Crystal & Space group & System & Method & Remark & Magnetic moment per atom [Bohr magnetons per atom] \\
\hline
Rh5Ni2 & I4/mmm & at 8 GPa & DFT (PBEsol) & doubtful & 0.00 \\